Simulation summary

[DFT-r2SCAN] Sr2Mg3GaSn4 (P-4m2): states at the Fermi level = 0.21 per eV per atom
[DFT-r2SCAN] CaScMg2Pd4 (R-3m): states at the Fermi level = 0.43 per eV per atom
[DFT-r2SCAN] MgGaSnS4 (Imma): states at the Fermi level = 0.24 per eV per atom
[DFT-r2SCAN] Ba3Si5 (Cmcm): states at the Fermi level = 0.44 per eV per atom
[DFT-r2SCAN] Sc6O5N (C2/m): states at the Fermi level = 0.33 per eV per atom
[DFT-r2SCAN] ZrPd6Au5 (Cmmm): states at the Fermi level = 0.34 per eV per atom
[DFT-r2SCAN] Sr3Ag2Ga4 (C2/m): states at the Fermi level = 0.46 per eV per atom
[DFT-r2SCAN] CaPt5Si3 (Cmcm): states at the Fermi level = 0.32 per eV per atom
[DFT-r2SCAN] CrMnRh6 (P-6m2): states at the Fermi level = 0.99 per eV per atom
[r²SCAN+rVV10] Ga2SnBi2 (P4/mbm): states at the Fermi level = 0.48 per eV per atom
[DFT-r2SCAN] Nb4Fe3Si5 (Amm2): states at the Fermi level = 0.40 per eV per atom
[DFT-r2SCAN] Sr2Ag6Zn (P-3m1): states at the Fermi level = 0.32 per eV per atom
[DFT-r2SCAN] La3PdIn12 (P4/mmm): states at the Fermi level = 0.47 per eV per atom
[DFT-r2SCAN] Sc6Ni5 (Immm): states at the Fermi level = 0.67 per eV per atom
[DFT-r2SCAN] Au3Sn2 (Fdd2): states at the Fermi level = 0.25 per eV per atom
[DFT-r2SCAN] LiLa2Pt4Si3 (P-4m2): states at the Fermi level = 0.43 per eV per atom
[DFT-r2SCAN] Mg3CoAl3Si2 (P-62m): states at the Fermi level = 0.23 per eV per atom
[DFT-r2SCAN] Y3Mg3RhCu2 (P-62m): states at the Fermi level = 0.94 per eV per atom
[DFT-r2SCAN] CaZr2Zn9 (R-3m): states at the Fermi level = 0.44 per eV per atom
[DFT-r2SCAN] big-cube Zr4Cu2O: states at the Fermi level = 0.57 per eV per atom
[r²SCAN+rVV10] NiRu3Sb12 (R-3): states at the Fermi level = 0.64 per eV per atom
[DFT-r2SCAN] SrCuAs2 (I4/mmm): states at the Fermi level = 0.51 per eV per atom
[r²SCAN+rVV10] CuNb2S6 (C2/m): states at the Fermi level = 0.40 per eV per atom
[DFT-r2SCAN] MnPd6Al5 (Cmmm): states at the Fermi level = 0.32 per eV per atom
[DFT-r2SCAN] Y5Ru4Rh (P4/mmm): states at the Fermi level = 0.53 per eV per atom
[DFT-r2SCAN] Sc10Ge3Te3 (P-62m): states at the Fermi level = 0.53 per eV per atom
[DFT-r2SCAN] CaPt3As (P4/nmm): states at the Fermi level = 0.56 per eV per atom
[DFT-r2SCAN] Zr3RuS6 (R-3): states at the Fermi level = 0.44 per eV per atom
[DFT-r2SCAN] YNi6As4 (P-6m2): states at the Fermi level = 0.45 per eV per atom
[DFT-r2SCAN] V2CrNi6 (C2/m): states at the Fermi level = 0.84 per eV per atom
[DFT-r2SCAN] Co2NiCu (R-3m): states at the Fermi level = 0.85 per eV per atom
[DFT-r2SCAN] YMg5Pt2 (Immm): states at the Fermi level = 0.45 per eV per atom